Crystal & Space group & Case & Functional & Remark & Result \\
\hline
isolated neutral Li–Ta atom pair & - & lowest-energy state found, with respect to the isolated atoms & scalar-relativistic PBE0 & not checked against measurements & interaction potential at an internuclear distance of 0.125 Å 9207.8 eV; interaction potential at an internuclear distance of 0.15 Å 6574.5 eV; interaction potential at an internuclear distance of 0.2 Å 3635.5 eV; interaction potential at an internuclear distance of 0.25 Å 2199.4 eV; interaction potential at an internuclear distance of 0.3 Å 1431.1 eV; interaction potential at an internuclear distance of 0.35 Å 978.0 eV \\
gas-phase dissociation AlCl2(NMe2) → AlCl(NMe2) + Cl & - & - & CCSD(T)//ωB97X-D3(BJ) & not checked against measurements & bond dissociation energy (BDE) at 0 K 5.10 eV \\
low-density a-InGaZnO$_{4}$ (ρ = 5.53 g/cm³) & - & O atom (bonded to 1 In, 1 Ga and 1 Zn; 3.40 Å from the defect) at interstitial H (charge +1; as a hydroxyl; nearest metals Zn at 2.5 Å, In at 2.6 Å, Zn at 2.6 Å, Ga at 2.7 Å and Zn at 2.9 Å) & r²SCAN & such values missed their lab check; a learned potential made the glass; the structure isn't a minimum in HSE06; includes a lasting rearrangement of the glass & ¹⁷O quadrupolar coupling constant C_Q 5.61 MHz; η (EFG) 0.40 \\
Mg_Si defect in a free-standing MoSi$_{2}$N$_{4}$ monolayer & - & - & r2SCAN+rVV10 & an unsure charge correction; such values missed their lab check & (-/2-) level relative to the valence band maximum 1.17 eV; (-/2-) level's depth below the conduction band minimum 0.74 eV; (-1/-2) charge transition level relative to the vacuum level -4.30 eV \\
gaseous TaCl4(OPh) & - & name: tetrachloro(phenoxo)tantalum & binary-encounter-Bethe (BEB) theory on Hartree-Fock orbitals with an ωB97M-V threshold & not checked against measurements; Hartree-Fock's electronic state may differ from DFT's & electron-impact total ionization cross section (TICS) at 10 eV 0.215 Å²; electron-impact total ionization cross section (TICS) at 12 eV 0.871 Å²; electron-impact total ionization cross section (TICS) at 15 eV 3.12 Å²; electron-impact total ionization cross section (TICS) at 20 eV 9.31 Å²; electron-impact total ionization cross section (TICS) at 30 eV 18.4 Å²; electron-impact total ionization cross section (TICS) at 50 eV 26.2 Å² \\
monoclinic ZrO$_{2}$ & No. 14 & Rh$_{\mathrm{Zr}}$, total magnetic moment 1 μB for q = -2 and 0 μB for q = -3 & HSE06 & one charge is never the lowest (negative U) & mass-weighted lattice relaxation ΔQ between the -2 and -3 charge states 2.39 amu^½ Å; peak atomic displacement for the -2/-3 charge-state pair 0.19 Å \\
gaseous Fe(PF3)3⁻ & - & quartet, anion of: tris(trifluorophosphine)iron & ωB97X-D3(BJ) & a ground state's spin is unsure & Hirshfeld charge of the iron atom -0.35 e; Hirshfeld charge on each trifluorophosphine ligand -0.22 e; spin population (Hirshfeld) of the iron atom 2.63; Hirshfeld spin population on each trifluorophosphine ligand 0.12 \\
gas-phase ligand-exchange reaction Pt(CH$_{3}$)$_{2}$(CO)$_{2}$ + BH$_{3}$ → PtH(CH$_{3}$)(CO)$_{2}$ + BH$_{2}$CH$_{3}$ & - & - & PBE0-D3(BJ)//ωB97X-D3(BJ) & not checked against measurements & H(TS) − H(separated reactants) at 298 K on the singlet (S = 0) surface -6.9 kJ/mol \\
beta-Si$_{3}$N$_{4}$ & No. 176 & Ir$_{\mathrm{Si}}$, total magnetic moment 0 μB for q = -3 and 1 μB for q = -4 & DD-r2SCAN & an unsure charge correction & (3-/4-) level relative to the valence band maximum 4.98 eV; (3-/4-) level's depth below the conduction band minimum 1.97 eV \\
diamond-cubic Ge & - & Al$_{\mathrm{Ge}}$–As$_{\mathrm{Ge}}$ pair, at the measured lattice, charge 0, atom: Ge with 1 Al at 2.44 Å and 3 Ge at 2.44 to 2.45 Å, 2.4 Å from the defect & r²SCAN & - & ground-state Bader charge of Ge -0.49 e; change in Ge Bader charge relative to the perfect crystal -0.49 e \\
gas-phase reaction HfCl3(NC4H8) → HfCl3 + NC4H8 & - & NC4H8: pyrrolidino & a collision-limit estimate on PBE0-D3(BJ) & not checked against measurements & common logarithm of an upper bound on the high-pressure-limit rate constant in s⁻¹ at 200 °C -23.5; common logarithm of an upper bound on the high-pressure-limit rate constant in s⁻¹ at 300 °C -16.1; common logarithm of an upper bound on the high-pressure-limit rate constant in s⁻¹ at 400 °C -10.8 \\
monoclinic HfO$_{2}$ & - & V$_{\mathrm{O}}$, charge -2, spin 1, on the O site with 4 Hf at a mean 2.20 Å, about C1 symmetry, nucleus: Hf with 7 O at 2.06 to 2.24 Å, 3.42 Å from the atom with the most spin & HSE06 & hardly checked against measurements for such a metal; the ground state is unsure; the orbital term is left out, and may be large; the isotropic part lacks core polarization & isotropic hyperfine coupling constant of ¹⁷⁷Hf 11.4 MHz; ¹⁷⁷Hf anisotropic hyperfine parameter b (A∥ = a + 2b) -0.42 MHz \\